Compound, Case, Functional, Result
gaseous Mo(CH3O)2Cl3, -, ωB97X-D3(BJ), dipole moment 4.25 D
gaseous Ti(CH3O)(CH3)2Cp, -, ωB97X-D3(BJ), dipole moment 1.93 D
gaseous Al2(hmds)2(Me)2(NH2)2, "from the P21/c crystal, 2 f.u. per primitive cell, hypothetical, assumed isostructural with the Ga analogue", rev-vdW-DF2, dipole moment 0.00 D; lowest harmonic wavenumber 11 cm-1; mean Al-N bond length 1.924 Å; mean Al-C bond length 1.967 Å
"gaseous LaB6C6H36N3, the monomer of La2(C2H12B2N)6 (C2H12B2N has SMILES [BH3-][N+]([BH3-])(C)C)", "from the crystal with space group Pna21, 4 formula units per primitive cell, hypothetical packing copied from the Y analogue", rev-vdW-DF2, dipole moment 0.03 D